Computed values

clean TiN(100), RuO4 adsorbed on a full inhibitor layer of pyridine (bound by pyridine → C5H4N* + ½ H2; 4.5 per nm²), less one molecule per cell,, simulation cell cross-section 1.78 nm²; r2SCAN+rVV10 (remark: its electronic state is in doubt); d$_{min}$(O_molecule–Ti_surface) 1.81 angstrom; vertical distance of the precursor's Ru above the undisturbed layer's highest heavy atom -2.1 angstrom; total Bader charge of the adsorbed molecule -2.23 e